Computed values

MoTiTe4 (No. 31), 2D sheet, number of layers: 1 by PET-MAD-S 1.6 (machine-learned potential) (remark: doubtful: it includes the strain energy of another functional's geometry) -> formation energy -0.41 eV per atom
Ti4LaSr2NaO12 (No. 111), neutral titanium-on-strontium antisite (20-fold site), supercell of 40 atoms by PBEsol+U -> theoretical largest eigenvalue gap in the neighborhood of the Fermi level 2.121 eV, theoretical highest occupied to lowest unoccupied eigenvalue gap 0.000 eV
Y2In5ScN8 (No. 6) by PET-OMat-S (machine-learned potential) -> atomic volume 13.3 Å³ per atom
Co3CrNb2 (No. 194), zinc substitutional on chromium, Zn doping level: 16.7% by r²SCAN -> density of states within about 0.4 eV of the Fermi energy 1.166 states/eV per atom
Sn2Cu2AgNi3 (No. 65) by PBE -> a-axis lattice constant 7.944 angstrom, lattice parameter b 14.66 angstrom, c-axis length 3.978 angstrom
rock-salt HfN, neutral nitrogen self-interstitial, supercell of 32 atoms, under nitrogen-rich conditions by PBE -> formation enthalpy 2.88 eV
GaInSe2, neutral gallium vacancy in a sheet, supercell of 48 atoms by r²SCAN (remark: doubtful) -> total spin magnetic moment of the cell 1 Bohr magnetons
Mo (No. 229), substitutional manganese, substituted fraction x = 1/32 by PBE -> energy of substitution 0.41 eV
ZnAgLi6 (No. 166), neutral lithium self-interstitial, 32-atom host supercell, chemical potentials taken from the elemental phases by r²SCAN+SOC (remark: doubtful: it includes the strain energy of another functional's geometry) -> formation enthalpy 0.94 eV
K3CsCl4(11-20) surface (No. 166), t_film = 9.2 Å by WC -> ionisation energy 5.45 eV
GaInTeSe (No. 10) by PBE -> atomic volume 26.5 Å³ per atom
SnGe4Se2Te3(010) surface (No. 8), t_film = 6.2 Å by HSE06@PBE -> ionisation energy 4.89 eV
Ta3TiC4 (Cmmm), neutral Ta vacancy (site 1 of 2), 32-atom cell, from the pure elements by PET-MAD-S 1.6 (machine-learned potential) -> formation enthalpy 5.04 eV
PbSiCS (R3m) by PBEsol+D3 (remark: without LO-TO splitting) -> highest Γ-point phonon frequency 967 cm^-1
FeMnP2S6 (No. 5), 2D sheet, number of layers: 2 by rev-vdW-DF2 -> magnetic moment 0.80 μB per atom
Sn2Ge6S3Se5, 2D sheet by HSE06 -> theoretical VBM–CBM gap 1.53 eV